Simulation summary

Within r2SCAN+D3(BJ)-ATM, tetragonal Zr2Zn3(1 0 0) surface (P4/mbm) (film thickness 6.5 Å) is found to have a surface energy γ of 2.02 J/m^2.